Calculated properties

compound; symmetry; functional; result
O₃P₄S₆; P2₁/m; r2SCAN+rVV10; "n-type DOS effective mass 3.1 m0; CB effective density of states at 300 K 1.4e+20 cm^-3; ΔE to next CB 0.02 eV; m_h 3.0 m0; valence band DOS mass 3.3 m0; effective DOS N_v (T = 300 K) 1.5e+20 cm^-3"
C21H17AsO; P21; r2SCAN+rVV10; "n-type DOS effective mass 11 m0; CB effective density of states at 300 K 9.1e+20 cm^-3; ΔE to next CB 0.00 eV; m_h 25 m0; valence band DOS mass 12 m0; effective DOS N_v (T = 300 K) 1.1e+21 cm^-3"
C₁₈H₁₈N₄O₁₀S₂; P1̄; r2SCAN+rVV10; "n-type DOS effective mass 3.1 m0; CB effective density of states at 300 K 1.4e+20 cm^-3; ΔE to next CB 0.23 eV; m_h 6.7 m0; valence band DOS mass 7.8 m0; effective DOS N_v (T = 300 K) 5.5e+20 cm^-3"
Ca₂CrNb₂O₈; P1̄; r2SCAN+U; "n-type DOS effective mass 8.0 m0; CB effective density of states at 300 K 5.6e+20 cm^-3; energy separation to the next conduction band of the same spin 0.09 eV; valence band DOS mass 27 m0; effective DOS N_v (T = 300 K) 3.6e+21 cm^-3; energy offset ΔE to the next same-spin valence band 0.48 eV"
antipolar orthorhombic O₂Zr; -; r2SCAN; "n-type DOS effective mass 2.1 m0; CB effective density of states at 300 K 7.9e+19 cm^-3; ΔE to next CB 0.31 eV; m_h 2.8 m0; valence band DOS mass 4.0 m0; effective DOS N_v (T = 300 K) 2e+20 cm^-3"
Sr2UN3; Fddd; r2SCAN; "n-type DOS effective mass 1.2 m0; CB effective density of states at 300 K 3.3e+19 cm^-3; energy separation to the next conduction band of the same spin 0.00 eV; valence band DOS mass 31 m0; effective DOS N_v (T = 300 K) 4.4e+21 cm^-3; energy offset ΔE to the next same-spin valence band 0.00 eV"
SnW(PO4)2; C2/m; r2SCAN+U; "n-type DOS effective mass 15 m0; CB effective density of states at 300 K 1.5e+21 cm^-3; energy separation to the next conduction band of the same spin 0.96 eV; m_h 6.6 m0; valence band DOS mass 4.7 m0; effective DOS N_v (T = 300 K) 2.5e+20 cm^-3"
BCsS₄Th; P2₁/m; r2SCAN+rVV10; "n-type DOS effective mass 5.7 m0; CB effective density of states at 300 K 3.4e+20 cm^-3; ΔE to next CB 0.18 eV; m_h 1.1 m0; valence band DOS mass 3.9 m0; effective DOS N_v (T = 300 K) 1.9e+20 cm^-3"
C₆H₆AgN₃O₅; P1̄; r2SCAN+rVV10; "n-type DOS effective mass 3.4 m0; CB effective density of states at 300 K 1.6e+20 cm^-3; ΔE to next CB 0.04 eV; valence band DOS mass 18 m0; effective DOS N_v (T = 300 K) 2e+21 cm^-3; energy spacing of the two uppermost valence bands 0.33 eV"
SrNiO3; P63mc; r2SCAN+U; "n-type DOS effective mass 6.3 m0; CB effective density of states at 300 K 4e+20 cm^-3; ΔE to next CB 0.00 eV; m_h 1.9 m0; valence band DOS mass 1.9 m0; effective DOS N_v (T = 300 K) 6.7e+19 cm^-3"
monoclinic EuI₂; -; r2SCAN+rVV10; "n-type DOS effective mass 0.87 m0; CB effective density of states at 300 K 2e+19 cm^-3; energy separation to the next conduction band of the same spin 0.02 eV; energy distance to the bottom of the conduction band of opposite spin 0.61 eV; valence band DOS mass 33 m0; effective DOS N_v (T = 300 K) 4.8e+21 cm^-3"
Ag₃IO₆; C2/m; r2SCAN; "n-type DOS effective mass 5.4 m0; CB effective density of states at 300 K 3.1e+20 cm^-3; ΔE to next CB 1.89 eV; m_h 2.5 m0; valence band DOS mass 3.7 m0; effective DOS N_v (T = 300 K) 1.8e+20 cm^-3"
Ca₃FeO₁₂ScSi₃; Ia3̄; r2SCAN+U; "n-type DOS effective mass 31 m0; CB effective density of states at 300 K 4.2e+21 cm^-3; energy separation to the next conduction band of the same spin 0.00 eV; m_h 35 m0; valence band DOS mass 19 m0; effective DOS N_v (T = 300 K) 2.1e+21 cm^-3"
AgIO₈S₂; C2/m; r2SCAN+rVV10; "n-type DOS effective mass 3.7 m0; CB effective density of states at 300 K 1.8e+20 cm^-3; ΔE to next CB 0.53 eV; m_h 3.7 m0; valence band DOS mass 4.0 m0; effective DOS N_v (T = 300 K) 2e+20 cm^-3"
C26H40O2; P-1; r2SCAN+rVV10; "n-type DOS effective mass 6.6 m0; CB effective density of states at 300 K 4.3e+20 cm^-3; ΔE to next CB 0.35 eV; m_h 5.2 m0; valence band DOS mass 4.8 m0; effective DOS N_v (T = 300 K) 2.7e+20 cm^-3"
CdCl₆Cs₂Pd; I4/mmm; r2SCAN+rVV10; "n-type DOS effective mass 1.7 m0; CB effective density of states at 300 K 5.4e+19 cm^-3; ΔE to next CB 3.73 eV; m_h 1.3 m0; valence band DOS mass 1.5 m0; effective DOS N_v (T = 300 K) 4.5e+19 cm^-3"